Computed values

LAK on r2SCAN geometries gives an In atom (neighbours O at 2.07, 2.08, 2.12, 2.20 and 2.21 Å; nearest metal Zn at 2.89 Å; 4.27 Å from the defect) at interstitial H (charge 0; as H on metal; nearest metals Zn at 1.7 Å, Zn at 1.7 Å, In at 2.8 Å, Zn at 3.0 Å and In at 3.0 Å) in amorphous oxide of In and Zn in the atomic ratio 1:5 (remark: a learned potential made the glass; the structure isn't a minimum in HSE06; the isotropic part lacks core polarization; this form is never the stable one in HSE06) an isotropic ¹¹⁵In hyperfine coupling of -31.1 MHz, a principal ¹¹⁵In hyperfine value (smallest in size) of -28.2 MHz, a principal ¹¹⁵In hyperfine value (middle in size) of -31.8 MHz and a principal ¹¹⁵In hyperfine value (largest in size) of -33.2 MHz.

DD-PBE0 on HSE06 geometries predicts that C_{O} in ferroelectric orthorhombic HfO2 (charge +1, spin 1/2, on the O site with 4 Hf at a mean 2.18 Å, about C1 symmetry, nucleus: O with 3 Hf at 2.04 to 2.15 Å, 2.72 Å from the atom with the most spin) (remark: the electron may be partly the host's own) has an isotropic ¹⁷O hyperfine coupling a of -9.96 MHz, an axial ¹⁷O hyperfine coupling b (A∥ = a + 2b) of -5.30 MHz, a quadrupole coupling eQVzz/h of ¹⁷O of 1.63 MHz and a net spin on the atom (in its Voronoi cell) of 0.036 electrons.

optB88-vdW on rev-vdW-DF2 geometries predicts that an ordered monolayer of the thiol C12H10S (R-SH → RS* + ½ H2, R = biphenyl-4-yl) on clean TiN(100) surface (4.48 molecules/nm², 2 per cell) (remark: this kind of calculation missed its lab check; such changes were mostly too negative; noisy by about 0.05 eV) has a change in work function on coating of 0.69 eV.

r2SCAN+rVV10 on rev-vdW-DF2 geometries predicts that Rh/1H-TaS2 free-standing monolayer with one S2 double vacancy, both S atoms of a column removed (one Rh atom) (remark: this method missed its lab check; noisy, as this method makes the sheet falsely magnetic) has a binding energy (at its deepest site, against the free atom, positive if bound) of 6.70 eV, an energy relative to the free atom (at the transition state for passing through) of -5.02 eV, an energy relative to an adatom on the pristine sheet (at its deepest site) of -2.73 eV and an energy relative to an adatom on the pristine sheet (at the transition state for passing through) of -1.05 eV.

HSE06 on r2SCAN geometries predicts that a Zn atom (bonded to 4 O; 3.61 Å from the defect) at an O vacancy (charge 0; the missing O was bonded to 1 In and 3 Zn; nearest metals Zn at 1.4 Å, Zn at 1.8 Å, In at 2.0 Å, Zn at 2.5 Å and Zn at 3.1 Å) in amorphous oxide of In and Zn in the atomic ratio 1:3 (remark: such values missed their lab check; a learned potential made the glass; the structure isn't a minimum in HSE06; the sign means little, as η is near 1) has a quadrupole coupling C_Q of ⁶⁷Zn of 19.5 MHz.

transition-state theory on optB88-vdW//r2SCAN+rVV10 predicts that Mo(C6H6)2 adsorbed on a full inhibitor layer of (dimethylamino)trimethylsilane (bound by SiMe3(NMe2) → SiC5H14N* + ½ H2; 2.0 per nm²), less one molecule per cell, on W (110), bare (surface cell area 1.48 nm²) (remark: not checked against measurements; a structure isn't fully relaxed; with estimated vibrations) has a Arrhenius activation energy of molecular desorption (250 °C) of 3.04 eV, a log10 of the rate constant of molecular desorption in s⁻¹ (150 °C) of -18.6, a log10 of the rate constant of molecular desorption in s⁻¹ (250 °C) of -11.7 and a log10 of the rate constant of molecular desorption in s⁻¹ (350 °C) of -7.0.

r2SCAN+rVV10//rev-vdW-DF2 predicts that the reaction Zn(iPr-amd)(C2H5)* → Zn(C2H5)* + iPr-amd* on Cu(111) (iPr-amd: N,N'-diisopropylacetamidinate) (remark: the same calculation in rev-vdW-DF2 missed its lab check) has an activation barrier from the adsorbed reactant of 0.01 eV and an energy of the transition state relative to the gas-phase reactant of -2.03 eV.

ωB97M-V//ωB97X-D3(BJ) predicts that the gas-phase reaction SiCl(CH3)3 + cyclo[NHSiH2NHSiH2] → Si(CH3)3(cyclo[NSiH2NHSiH2]) + HCl (second reactant: a molecular model of a silazane ring of two Si; surface modeled: silicon nitride) has a Eckart tunneling factor at the highest transition state (100 °C) of 1, a Eckart tunneling factor at the highest transition state (200 °C) of 1, a Eckart tunneling factor at the highest transition state (300 °C) of 1 and a Eckart tunneling factor at the highest transition state (400 °C) of 1.

r2SCAN+rVV10 predicts that a surface O atom (bonded to H and Al, and to Al of the adsorbate; 0.2 Å below the adsorbate-free surface's top heavy atom) beside intact adsorbed AlHMe2 on amorphous Al2O3 bearing 7.2 OH groups per square nanometer (at a coverage of 0.90/nm²) (remark: one small patch, and a learned potential made the glass; the surface is metastable, as it has a lower form; a bond of the surface opens) has a bond length O-H of 0.96 Å, a bond length O-Al of 1.82 Å and a bond length O-Al (to the adsorbate) of 1.88 Å.

ωB97M-V//r2SCAN+rVV10 predicts that the ligand transfer Cl* + Hacac → acac* + HCl, which hands acac to a top Mg atom (originally bonded to 5 Cl) on MgCl2(10-14) (1.56 nm² cell) (remark: r2SCAN+rVV10 missed its lab check on barriers; a higher saddle may lie on the way; a lower path may exist; the saddle may be that of another motion) has an activation barrier (from the adsorbed state) of 1.64 eV, a transition-state energy (relative to the separated reactants) of 0.27 eV and a reverse barrier (from the adsorbed products) of 0.10 eV.

ωB97X-D3(BJ) predicts that gaseous BCl(OiPr)⁺ (singlet, cation of: chloro(isopropoxo)boron) has a zero-point energy of 2.830 eV.

DFT-HSE06 predicts that Hg on Si's site in α-quartz SiO2 (space group P3221) (net spin 1 μB at charge +1 and 0 μB at charge 0) (remark: it has rearranged away from the named sites; the same atoms are lower as another defect; such values missed their lab check) has an emission width at 0 K (electron capture at charge +1) of 0.61 eV.

detailed balance with unit sticking on rev-vdW-DF2 predicts that Al(CH3)3(ads) on Ru(0001) (remark: this method missed its lab check on binding energies; some starts fell apart, so it may be short-lived) has a log10 of the desorption rate constant in s⁻¹ (200 °C) of -1.2, a log10 of the desorption rate constant in s⁻¹ (300 °C) of 2.2 and a log10 of the desorption rate constant in s⁻¹ (400 °C) of 4.5.

DFT-PBEsol gives Lu-doped rocksalt GaN with 8.33% of the cation sites substituted (no applied stress, one SQS realization with cell contents Ga44Lu4N48) (remark: not checked against measurements) a lattice constant a of 4.273 Å.

harmonic transition-state theory on r2SCAN+rVV10//rev-vdW-DF2 gives cyclo[CH2CH2CH2CH2CH]* to cyclo[CH2CH2CH2CHCH]* + H* over Ru/Si-terminated CsCl-type RuSi(110) (remark: the same calculation in rev-vdW-DF2 missed its lab check on barriers) a log10 of the forward rate constant in s⁻¹ (200 °C) of 8.0, a log10 of the forward rate constant in s⁻¹ (300 °C) of 8.9, a log10 of the forward rate constant in s⁻¹ (400 °C) of 9.5 and a log10 of the backward rate constant in s⁻¹ (300 °C, per site at unit coverages) of 5.7.

DFT-r2SCAN gives the H_i-O_i defect pair in cubic Al (space group Fm-3m) (supercell of 108 sites, d(H–O) = 2.22 Å, 2 host neighbors in common, CN(H–Al) = 4, CN(O–Al) = 4) a change in the relaxation volume on pairing of -0.3 Å³, a largest displacement of a host atom of 0.16 Å, a Bader charge of H of -1.09 e, a shortest H-Al distance of 1.78 Å, a Bader charge of O of -1.84 e and a shortest O-Al distance of 1.87 Å.